Calculations on a neutral Ni-on-P antisite (10-fold site) in Ni12P5 (P-1) (34-atom cell, P-rich) with mBEEF (remark: doubtful: it includes the strain energy of another functional's geometry) yield a formation enthalpy of 2.77 eV. With r²SCAN, we obtain for neutral Vac_Ti in Al2MnTi (P4/mmm) (32-atom cell, chemical potentials of the pure elements) a formation enthalpy of 1.79 eV. With MACE-MPA-0 (machine-learned potential), we obtain for neutral N_i in SnSc2N (P63/mmc) (32-atom cell, chemical potentials of the pure elements) a formation enthalpy of -0.50 eV. With HSE06, we obtain for neutral Vac_Pd (next to 4 Cu, 4 Pd and 4 Sn) in SnCuPd2 (P4/mmm) (32-atom cell, chemical potentials of the pure elements) (remark: doubtful: it includes the strain energy of another functional's geometry) a formation enthalpy of 1.58 eV. Calculations on neutral Co_i in Zn2CoLa6 (P-62m) (27-atom cell, chemical potentials of the pure elements) with BEEF-vdW (remark: doubtful: it includes the strain energy of another functional's geometry) yield a formation enthalpy of 0.44 eV. Calculations on neutral Vac_I in LaK2O6I (Fm-3m) (40-atom cell, chemical potentials of the pure elements) with N12 yield a formation enthalpy of 12.25 eV. Calculations on neutral H_i in ZnSiO3 (zinc metasilicate) (R32) (40-atom cell, chemical potentials of the pure elements) with PBEsol yield a formation enthalpy of 3.17 eV. Calculations on neutral Vac_Au (4-fold site) in Sn4Au3Ba2Ge (P-4m2) (30-atom cell, chemical potentials of the pure elements) with r²SCAN yield a formation enthalpy of 1.02 eV. Calculations on neutral Sn_Cu in SnCuPd (I4/mmm) (30-atom cell, chemical potentials of the pure elements) with r²SCAN yield a formation enthalpy of 0.32 eV. Calculations on neutral Cu_i in Lu2GeSiO7 (Cm) (33-atom cell, chemical potentials of the pure elements) with PBEsol yield a formation enthalpy of 3.80 eV. With HSE06, we obtain for neutral Fe_Ir in Co3Ir4Fe (I4/mmm) (32-atom cell, chemical potentials of the pure elements) (remark: doubtful: it includes the strain energy of another functional's geometry) a formation enthalpy of -1.01 eV. Calculations on neutral Mg_Ga (site 2 of 2) in Ga6Ag5Mg (C2/m) (36-atom cell, chemical potentials of the pure elements) with PET-OMAD-S (machine-learned potential) yield a formation enthalpy of -0.39 eV. Calculations on neutral Vac_H (site 2 of 2) in FeAcNaH6 (P3m1) (27-atom cell, chemical potentials of the pure elements) with rSCAN (remark: doubtful: it includes the strain energy of another functional's geometry) yield a formation enthalpy of 1.46 eV. Calculations on a neutral H interstitial in Cs2Hg3Ge2S8 (P-1) (30-atom cell, from the pure elements) with HSE06 (remark: doubtful: it includes the strain energy of another functional's geometry) yield a formation enthalpy of 1.88 eV. Calculations on a neutral O vacancy (site 1 of 3) in NaBa4CuC2O10 (I-42m) (36-atom cell, from the pure elements) with MS-B86bl (remark: doubtful: it includes the strain energy of another functional's geometry) yield a formation enthalpy of 4.38 eV. Calculations on a neutral As-on-Ga antisite in InGaAs2 (Pmc21) (32-atom cell, from the pure elements) with LDA (remark: doubtful: it includes the strain energy of another functional's geometry) yield a formation enthalpy of 1.74 eV. Calculations on neutral Vac_Se (site 1 of 5) in Zr4HfSe10 (C2/m) (30-atom cell, chemical potentials of the pure elements) with r²SCAN+D3(BJ)-ATM yield a formation enthalpy of 3.66 eV. With r²SCAN+rVV10, we obtain for neutral Se_Mn in Mn2ZrLiSe6 (P-3m1) (30-atom cell, chemical potentials of the pure elements) a formation enthalpy of 2.69 eV. Calculations on neutral Vac_C (next to 3 Hf and 3 Ti) in Hf2TiC2N (P3m1) (24-atom cell, chemical potentials of the pure elements) with PET-MAD-S 1.6 (machine-learned potential) yield a formation enthalpy of 1.93 eV. With r²SCAN+rVV10, we obtain for neutral H_i in PH4Br (phosphonium bromide) (P4/nmm) (48-atom cell, chemical potentials of the pure elements) (remark: doubtful: it includes the strain energy of another functional's geometry) a formation enthalpy of 2.43 eV. With PET-OMat-S (machine-learned potential), we obtain for neutral Vac_Y in Pd4YP2 (P42/mnm) (28-atom cell, chemical potentials of the pure elements) a formation enthalpy of 3.81 eV. With HSE06, we obtain for neutral Ir_Mn in Ir2MnHf3 (P4/mmm) (24-atom cell, chemical potentials of the pure elements) (remark: doubtful: it includes the strain energy of another functional's geometry) a formation enthalpy of -2.24 eV. Calculations on a neutral P vacancy in Ga3PSb2 (P3m1) (24-atom cell, from the pure elements) with LDA (remark: doubtful: it includes the strain energy of another functional's geometry) yield a formation enthalpy of 2.37 eV. With mBEEF, we obtain for neutral Mg_Pd (site 5 of 5) in AlPd12Mg3 (P4/mmm) (32-atom cell, chemical potentials of the pure elements) (remark: doubtful: it includes the strain energy of another functional's geometry) a formation enthalpy of -1.19 eV. With LDA, we obtain for neutral F_i in InRbP (C2/m) (36-atom cell, chemical potentials of the pure elements) (remark: doubtful: it includes the strain energy of another functional's geometry) a formation enthalpy of -3.80 eV. Calculations on neutral C_i in RuV15 (Pm-3m) (32-atom simulation cell, Ru-rich chemical potentials) with PET-MAD-S 1.6 (machine-learned potential) yield a formation enthalpy of -1.20 eV. Calculations on neutral Va_V (site 1 of 3) in In2V3TiC2 (P3m1) (32-atom cell, chemical potentials of the pure elements) with HSE06 (remark: doubtful: it includes the strain energy of another functional's geometry) yield a formation enthalpy of 3.13 eV. Calculations on neutral S_Mo (next to 5 S and 1 Se) in Mo3TiS7Se (Pm) (24-atom cell, chemical potentials of the pure elements) with HSE06+D3(BJ) (remark: doubtful: it includes the strain energy of another functional's geometry) yield a formation enthalpy of 5.83 eV. With r²SCAN, we obtain for a neutral C interstitial in Co3Ni4Al7 (Pm) (28-atom cell, from the pure elements) a formation enthalpy of 2.98 eV. With PBEsol, we obtain for neutral Vac_Ir in Ir2CaBaN2 (P-4m2) (24-atom cell, chemical potentials of the pure elements) (remark: doubtful) a formation enthalpy of 1.41 eV. With BEEF-vdW, we obtain for neutral H_i in NbSc2Ba3O9 (P-3m1) (30-atom cell, chemical potentials of the pure elements) (remark: doubtful: it includes the strain energy of another functional's geometry) a formation enthalpy of -1.09 eV. With PET-OMat-S (machine-learned potential), we obtain for neutral H_i in AlIn2Zr3 (P4/mmm) (24-atom cell, chemical potentials of the pure elements) a formation enthalpy of -0.12 eV.